| crystal | system | theory | remark | kinetic energy left in the outward centre-of-mass motion of Si(NH2) once free of the surface, estimated for a recoil of 25.7 eV [eV] | kinetic energy left in the outward centre-of-mass motion of Si(NH2) once free of the surface, estimated for a recoil of 27.97 eV [eV] |
|---|---|---|---|---|---|
| rearranged form of α-cristobalite SiO2(101) with NH2 | recoil ejection of Si(NH2) from the surface, kick along the outward normal to the group Si(NH2) as a whole, which has 3 Si-O bonds to the surface and whose Si lies 2.35 Å below the highest atom, 1.63 nm² cell at 0 K | r2SCAN molecular dynamics | not checked against measurements | 3.23 | 7.03 |